First-principles data

compound, space group, functional, remark, magnetic moment [μB per atom]
YCd3In4, "P4/mmm, No. 123", GGA-PBE, -, 0.00
KNaNb2O6, "R3, No. 146", r²SCAN+rVV10, -, 0.00
CaPbTi2O6, "R3, No. 146", r²SCAN+rVV10, -, 0.00
WO3, "R-3c, No. 167", r2SCAN meta-GGA, -, 0.00
LaPd2Al2, "P4/nmm, No. 129", r2SCAN meta-GGA, -, 0.00
Ca4Cd3, "I4/mmm, No. 139", r2SCAN meta-GGA, -, 0.00
LuAu4, "I4/m, No. 87", r2SCAN meta-GGA, -, 0.00
BaMg4Si2, "P42/mnm, No. 136", r2SCAN meta-GGA, -, 0.00
SrZn5, "Pnma, No. 62", r2SCAN meta-GGA, -, 0.00
khatyrkite (CuAl2), -, GGA-PBE, -, 0.00
InAlS3, "R3m, No. 160", r²SCAN+rVV10, -, 0.00
Li2Pd3H3, "I4/mmm, No. 139", r2SCAN meta-GGA, -, 0.00
CuTh2Te6, "Pm, No. 6", r²SCAN+rVV10, -, 0.00
K13Na12Cl25, "C2/m, No. 12", r²SCAN+rVV10, -, 0.00
Th2IrSi3, "Imm2, No. 44", r2SCAN meta-GGA, -, 0.00
Li3RhPd2, "P-6m2, No. 187", r2SCAN meta-GGA, the magnetic order is undecided, 0.03
double perovskite Ba2ScSbO6, -, HSE06 hybrid DFT, -, 0.00
ThIrB4, "I4/mmm, No. 139", r2SCAN meta-GGA, -, 0.00
Ruddlesden–Popper Ba3Sn2O7, -, HSE06 hybrid DFT, -, 0.00
Na4TiS4, "Pnma, No. 62", r²SCAN+rVV10, -, 0.00
Sr2SnSe3, "P-3m1, No. 164", r²SCAN+rVV10, -, 0.00
LaGaN2, "I-42d, No. 122", r²SCAN+rVV10, -, 0.00
DyTl2In2, Cmmm, r2SCAN meta-GGA, 4f moments left out, 0.00
KMn2PSe, I4mm, r²SCAN+rVV10, -, 0.00